{"compound": "Ca2CuZn", "space_group": "R3m", "method": "optPBE-vdW", "formation energy [eV per atom]": -0.2}